Computed values

Within r2SCAN meta-GGA, Sr6V9O2S22 (No. 2) is found to have a single-crystal elastic constant C45 of 0.8 GPa, a single-crystal elastic constant C46 of 0.1 GPa and a single-crystal elastic constant C56 of 3.2 GPa.
Within r2SCAN meta-GGA, HfSiAs (No. 129) is found to have a single-crystal elastic constant C11 of 253 GPa, a single-crystal elastic constant C12 of 70.7 GPa, a single-crystal elastic constant C13 of 69.0 GPa, a single-crystal elastic constant C33 of 258 GPa, a single-crystal elastic constant C44 of 65.2 GPa and a single-crystal elastic constant C66 of 133 GPa.
Within r2SCAN meta-GGA, orthorhombic lanthanum yttrium oxide is found to have a single-crystal elastic constant C44 of 65.8 GPa, a single-crystal elastic constant C55 of 63.4 GPa and a single-crystal elastic constant C66 of 73.3 GPa.
HfZrZn2In (No. 38) was studied in r2SCAN meta-GGA, where its single-crystal elastic constant C11 equals 166 GPa, its single-crystal elastic constant C12 equals 90.0 GPa, its single-crystal elastic constant C13 equals 74.2 GPa, its single-crystal elastic constant C22 equals 189 GPa, its single-crystal elastic constant C23 equals 69.1 GPa and its single-crystal elastic constant C33 equals 201 GPa.
Pd4Pt4Zn (I4/mmm) was studied in r2SCAN meta-GGA, where its single-crystal elastic constant C11 equals 345 GPa, its single-crystal elastic constant C12 equals 132 GPa, its single-crystal elastic constant C13 equals 181 GPa, its single-crystal elastic constant C33 equals 267 GPa, its single-crystal elastic constant C44 equals 75.4 GPa and its single-crystal elastic constant C66 equals 33.7 GPa.
CaIn4 (No. 74) was studied in r2SCAN meta-GGA, where its single-crystal elastic constant C44 equals 7.4 GPa, its single-crystal elastic constant C55 equals 15.1 GPa and its single-crystal elastic constant C66 equals 14.1 GPa.
Within r2SCAN meta-GGA, Y4RhAu3 (No. 123) is found to have a single-crystal elastic constant C11 of 148 GPa, a single-crystal elastic constant C12 of 75.2 GPa, a single-crystal elastic constant C13 of 77.3 GPa, a single-crystal elastic constant C33 of 141 GPa, a single-crystal elastic constant C44 of 31.1 GPa and a single-crystal elastic constant C66 of 36.4 GPa.
Gd2Au5Al10Si2 (No. 139) was studied in r2SCAN meta-GGA, where its single-crystal elastic constant C11 equals 167 GPa, its single-crystal elastic constant C12 equals 75.9 GPa, its single-crystal elastic constant C13 equals 88.6 GPa, its single-crystal elastic constant C33 equals 176 GPa, its single-crystal elastic constant C44 equals 61.7 GPa and its single-crystal elastic constant C66 equals 41.5 GPa.
V5Cr4Zn (P4/mmm) was studied in r2SCAN meta-GGA, where its single-crystal elastic constant C11 equals 223 GPa, its single-crystal elastic constant C12 equals 66.0 GPa, its single-crystal elastic constant C13 equals 82.6 GPa, its single-crystal elastic constant C33 equals 217 GPa, its single-crystal elastic constant C44 equals 40.8 GPa and its single-crystal elastic constant C66 equals 53.0 GPa.
Y3Sb2Te (No. 71) was studied in r²SCAN+rVV10, where its single-crystal elastic constant C11 equals 118 GPa, its single-crystal elastic constant C12 equals 17.6 GPa, its single-crystal elastic constant C13 equals 63.2 GPa, its single-crystal elastic constant C22 equals 169 GPa, its single-crystal elastic constant C23 equals 17.5 GPa and its single-crystal elastic constant C33 equals 117 GPa.
Within r2SCAN meta-GGA, V3Sb4 (C2/m) is found to have a single-crystal elastic constant C11 of 173 GPa, a single-crystal elastic constant C12 of 38.8 GPa, a single-crystal elastic constant C13 of 30.9 GPa, a single-crystal elastic constant C22 of 150 GPa, a single-crystal elastic constant C23 of 52.7 GPa and a single-crystal elastic constant C33 of 159 GPa.
Within r2SCAN meta-GGA, CuIrS4 (No. 14) is found to have a single-crystal elastic constant C44 of 66.9 GPa, a single-crystal elastic constant C55 of 54.2 GPa, a single-crystal elastic constant C66 of 52.0 GPa, a single-crystal elastic constant C15 of 15.1 GPa, a single-crystal elastic constant C25 of 0.0 GPa and a single-crystal elastic constant C35 of -6.1 GPa.
MgNi2Cu3 (No. 191) was studied in r2SCAN meta-GGA, where its single-crystal elastic constant C11 equals 218 GPa, its single-crystal elastic constant C12 equals 94.5 GPa, its single-crystal elastic constant C13 equals 83.7 GPa, its single-crystal elastic constant C33 equals 281 GPa and its single-crystal elastic constant C44 equals 58.8 GPa.
Within r2SCAN meta-GGA, CoCr2Se3S (Cm) is found to have a single-crystal elastic constant C46 of 2.7 GPa.
Within r2SCAN meta-GGA, Ba2Ag2Ga (C2/m) is found to have a single-crystal elastic constant C44 of 10.1 GPa, a single-crystal elastic constant C55 of 11.4 GPa, a single-crystal elastic constant C66 of 9.0 GPa, a single-crystal elastic constant C15 of -1.1 GPa, a single-crystal elastic constant C25 of -3.3 GPa and a single-crystal elastic constant C35 of -5.3 GPa.
Within r2SCAN meta-GGA, Heusler Pd2HfAl (No. 225) is found to have a single-crystal elastic constant C11 of 194 GPa, a single-crystal elastic constant C12 of 157 GPa and a single-crystal elastic constant C44 of 25.8 GPa.
LaPdGa3 (No. 63) was studied in r2SCAN meta-GGA, where its single-crystal elastic constant C44 equals 38.6 GPa, its single-crystal elastic constant C55 equals 65.5 GPa and its single-crystal elastic constant C66 equals 45.3 GPa.
Within r2SCAN meta-GGA, Ca5Co2N6 (C2/c) is found to have a single-crystal elastic constant C44 of 48.9 GPa, a single-crystal elastic constant C55 of 51.2 GPa, a single-crystal elastic constant C66 of 50.7 GPa, a single-crystal elastic constant C15 of -7.0 GPa, a single-crystal elastic constant C25 of 0.8 GPa and a single-crystal elastic constant C35 of -20.1 GPa.
Within r2SCAN meta-GGA, Sr2MgPt4Ga3 (No. 115) is found to have a single-crystal elastic constant C11 of 122 GPa, a single-crystal elastic constant C12 of 68.0 GPa, a single-crystal elastic constant C13 of 94.5 GPa, a single-crystal elastic constant C33 of 137 GPa, a single-crystal elastic constant C44 of 43.6 GPa and a single-crystal elastic constant C66 of 18.9 GPa.
Within r²SCAN+U, Cu2FeIrO4 (P-3m1) is found to have a single-crystal elastic constant C11 of 223 GPa, a single-crystal elastic constant C12 of 104 GPa, a single-crystal elastic constant C13 of 151 GPa, a single-crystal elastic constant C33 of 403 GPa, a single-crystal elastic constant C44 of 23.8 GPa and a single-crystal elastic constant C14 of 4.0 GPa.
Sr3LaFe2Ta2O12 (No. 1) was studied in r²SCAN+U, where its single-crystal elastic constant C45 equals -1.1 GPa, its single-crystal elastic constant C46 equals -1.9 GPa and its single-crystal elastic constant C56 equals 0.1 GPa.
Sc2Zn15Ga2 (R-3m) was studied in r2SCAN meta-GGA, where its single-crystal elastic constant C11 equals 161 GPa, its single-crystal elastic constant C12 equals 57.5 GPa, its single-crystal elastic constant C13 equals 55.7 GPa, its single-crystal elastic constant C33 equals 194 GPa, its single-crystal elastic constant C44 equals 65.0 GPa and its single-crystal elastic constant C14 equals 1.2 GPa.
Within r2SCAN meta-GGA, CsN3S2O4 (No. 14) is found to have a single-crystal elastic constant C11 of 18.6 GPa, a single-crystal elastic constant C12 of 8.4 GPa, a single-crystal elastic constant C13 of 9.3 GPa, a single-crystal elastic constant C22 of 21.2 GPa, a single-crystal elastic constant C23 of 8.0 GPa and a single-crystal elastic constant C33 of 18.6 GPa.
Within r2SCAN meta-GGA, LaZnGeO (No. 129) is found to have a single-crystal elastic constant C11 of 149 GPa, a single-crystal elastic constant C12 of 42.2 GPa, a single-crystal elastic constant C13 of 52.2 GPa, a single-crystal elastic constant C33 of 65.9 GPa, a single-crystal elastic constant C44 of 36.2 GPa and a single-crystal elastic constant C66 of 48.4 GPa.